Simulation summary

LAK predicts that Zr3IrCoNiAl3 in P-6, hexagonal (+3.6% biaxial strain in the (0001) plane) has a density of states within about 0.2 eV of the Fermi energy of 0.425 states/eV per atom.
r²SCAN predicts that Mo5Sn in Cmmm has a density of 10.12 g/cc, a mean nearest-neighbour distance of 2.726 angstrom, an a of 4.480 angstrom, a lattice parameter b of 13.48 angstrom, a unit-cell parameter c of 3.251 angstrom and an average distance from the Mo site to its first coordination shell of 2.923 angstrom.
HSE06+D3(BJ) gives Hf2Pt2S3Se5 in P3m1, trigonal a calculated bandgap energy of 0.80 eV.
optB88-vdW gives Mo3Al in Fm-3m, cubic (on the lattice of Fe3Al) a density of states within about 0.2 eV of the Fermi energy of 0.510 states/eV per atom and an average Fermi velocity of 6.403 10⁵ m/s.
rev-vdW-DF2 gives C5N4 in R3c (at 2 GPa) a cell volume per atom of 12.4 Å^3/atom.
r²SCAN gives SnGeSi4 in P3m1, trigonal a ΔE_f of 0.10 eV atom⁻¹.
rev-vdW-DF2 gives AuS2Br in C2221, orthorhombic a min. optical phonon freq. at Γ (imag. as negative) of 32.66 cm⁻¹.
GGA-PBEsol predicts that Fe2NiSi in P4/mmm has a ΔE_f of -0.37 eV atom⁻¹.